Compound, Symmetry, Case, Method, Remark, Result
gallium(III) antimonide, "C2/m, monoclinic", -, LDA, -, D(E) averaged from about 0.4 eV below to about 0.4 eV above EF 0.061 states/eV per atom
Mg2Zn3Te5, "Imm2, orthorhombic", -, r²SCAN+rVV10, -, calculated VBM–CBM gap 2.18 eV
PbCdSnS3, "P3m1, trigonal", +0.75% (0001) biaxial strain, HSE06, without LO-TO splitting, highest phonon wavenumber at q = 0 (without LO–TO splitting) 247 cm^-1
MgZn3Se3Te, "R3m, rhombohedral", -, PET-MAD-S 1.6 (machine-learned potential), -, bulk modulus B0 53 GPa